Computed values

LaAlO3 in the amorphous state, reaction La-O + HF → La-F + H-O of one molecule with one La-O bond, at one 2.22 Å bond picked for a low product, with the attacked La bonded to 6 O, and the leaving O to 3 La at angles of 118° and 127° to the bond, before the molecule comes by r2SCAN+rVV10 (remark: a learned potential made the glass) -> Bader charge on La at the site of attack 2.17 e, Bader charge of the leaving oxygen -1.34 e